Calculated properties

PBEsol on HSE06 geometries run on diamond cubic Si (Fd-3m), Al on Si's site next to Ga on Si's site, charge -1, spin 1/2, about C3v symmetry, nucleus: Si with 4 Si at 2.35 to 2.36 Å, 7.85 Å from the atom with the most spin, mean of 3 alike (remark: the isotropic part lacks core polarization) finished: isotropic ²⁹Si hyperfine coupling a = -4.79 MHz, axial ²⁹Si hyperfine coupling b (A∥ = a + 2b) = -1.38 MHz
r2SCAN on HSE06 geometries run on 4H-SiC (P63mc, no. 186), chlorine dopant on a carbon site complexed with a hydrogen interstitial, 4H polytype, charge -1, spin 1/2, on the hexagonal site of C, about C1 symmetry, nucleus: Si with 3 C at 1.83 to 1.84 Å, 1 Cl at 2.47 Å and 2 Si at 2.64 Å, with the most spin (remark: the isotropic part lacks core polarization) finished: isotropic ²⁹Si hyperfine coupling a = -117 MHz, axial ²⁹Si hyperfine coupling b (A∥ = a + 2b) = -42.0 MHz
PBEsol on HSE06 geometries run on β-Si3N4, yttrium dopant on a silicon site, charge 0, spin 1/2, about Cs symmetry, nucleus: Si with 4 N at 1.70 to 1.73 Å, 1.73 Å from the atom with the most spin (remark: the isotropic part lacks core polarization) finished: isotropic ²⁹Si hyperfine coupling a = 14.7 MHz, axial ²⁹Si hyperfine coupling b (A∥ = a + 2b) = 0.41 MHz